Compound	Case	Functional	Remark	Isotropic ⁹¹Zr HFCC [MHz]
m-zirconia	defect pair of a C atom occupying an O lattice site and an interstitial H atom, charge 0, spin 1/2, on the O site with 3 Zr at a mean 2.09 Å, about C1 symmetry, nucleus: Zr with 6 O at 2.10 to 2.24 Å, 1 C at 2.21 Å and 1 H at 2.25 Å, 2.21 Å from the atom with the most spin	hybrid DFT (HSE06)	this charge is never the stable one; the isotropic part is numerically unsure by about 3 MHz; the isotropic part lacks core polarization	-22.0